Calculated properties

Formula & Symmetry & Case & Theory & Remark & Work function [eV] & experimental value \\
\hline
vulcanite (CuTe) & Pmmn & sheet, 2 layers & DFT (LDA) & - & 4.59 & - \\
WGeSi & I4mm & (110) surface, 13.9 Å film & DFT-PBE & - & 4.36 & - \\
γ-MoNi3 & - & (100) face, thickness t = 8.5 Å & DFT-r2SCAN & - & 5.05 & - \\
ClCoI & - & two-dimensional (2D) nanosheet & optB86b-vdW & - & 5.12 & - \\
NbW3S8 (niobium tungsten sulfide) & Cm & two-dimensional (2D) nanosheet, layer count 1 & PBE+D3(BJ) & - & 5.72 & - \\
TaSiC2 & P63mc & (10-10) surface, 13.9 Å film & DFT-PBEsol & - & 4.81 & - \\
CoNiF4 (cobalt nickel fluoride) & Cmmm & (010) face, thickness t = 6.7 Å & DFT-PBE & - & 6.10 & - \\
Ta2WSi6 (tantalum tungsten silicide) & C222 & (001) face, thickness t = 13.0 Å & DFT-PBE & - & 4.09 & - \\
TaWS4 (tantalum tungsten sulfide) & - & neutral tungsten-on-tantalum antisite in a sheet, cell size N_atoms = 36 & DFT (LDA) & - & 6.05 & - \\
W2AlN (tungsten aluminum nitride) & P6_3/mmc & (10-10) face, thickness t = 9.8 Å & DFT-r2SCAN & - & 4.50 & - \\
Ag-Cu compound AgCu & P3m1 & (11-20) face, thickness t = 6.9 Å & DFT (LDA) & - & 4.70 & - \\
L11 AgPt & R-3m & (10-10) face, thickness t = 6.5 Å & DFT-PBEsol & - & 5.17 & - \\
rutile-type iridium oxide & - & (110) face, thickness t = 9.6 Å & RPBE & - & 5.96 & - \\
PdNiSi2 (palladium nickel silicide) & P2_1/m & (010) face, thickness t = 6.8 Å & DFT-PBE & - & 4.56 & - \\
γ-nickel & - & (001) face, thickness t = 10.4 Å & DFT-PBE & - & 4.94 & work function 5.22 eV ((001) face) \\
ordered In0.5Ga0.5Bi & - & film, in (001) orientation,, roughly 15 Å in thickness, outermost Bi sites occupied by P & DFT-PBE & - & 5.23 & - \\
Al3As2Sb & Imm2 & (010) face, thickness t = 6.3 Å & PW91 & - & 4.95 & - \\
Hf4N3 & I4/mmm & (100) surface, 9.1 Å film & DFT-PBEsol & - & 2.49 & - \\
BiTaS4 (bismuth tantalum sulfide) & Cm & two-dimensional (2D) nanosheet, layer count 1 & PBE+D3(BJ) & - & 6.15 & - \\
CGeSi2 & P3m1 & (11-20) face, thickness t = 5.2 Å & DFT-PBEsol & - & 4.66 & - \\
MoS2Se2Ta & Cm & two-dimensional (2D) nanosheet, layer count 1 & PBE+D3(BJ) & doubtful & 5.39 & - \\
AgGaSeTe & Cm & (010) face, thickness t = 7.9 Å & DFT-PBEsol & doubtful: the cells may differ in a second way, such as a distortion that only some of them made, so their differences needn't come from the stated change & 4.35 & - \\
alpha-strontium disilicide & - & (001) face, thickness t = 4.9 Å & DFT-r2SCAN & - & 3.33 & - \\
CsCl-type FeTi & - & (110) face, thickness t = 16.5 Å & r²SCAN+rVV10 & - & 4.61 & - \\
Pt-Sn compound PtSn & - & film, in (10-10) orientation,, roughly 7 Å in thickness, outermost Sn sites occupied by In & DFT-r2SCAN & doubtful & 3.99 & - \\
Al & - & (311) film, about 11 Å thick & optB86b-vdW & - & 4.40 & - \\
ordered Hf0.5Zr0.5Se2 & R-3m & (11-20) face, thickness t = 7.4 Å & DFT-PBEsol & - & 4.85 & - \\
Pt2GeSi & P21/m & (010) surface, 7.3 Å film & r²SCAN+rVV10 & - & 4.88 & - \\
SrPtAs (strontium platinum arsenide) & P6_3/mmc & (11-20) face, thickness t = 8.4 Å & RPBE & - & 3.33 & - \\
Au-Cu-Sn compound Au3CuSn4 & C2/m & (100) face, thickness t = 10.8 Å & DFT-PBEsol & - & 4.60 & - \\
Hf2ZrTi2N5 & I4/mmm & (110) surface, 6.6 Å film & DFT-PBEsol & - & 2.47 & - \\
fcc copper & - & (110) face, thickness t = 19.3 Å & PBE+D3 & - & 4.29 & work function 4.48 eV (fcc, single crystal, (110) face, photoemission) \\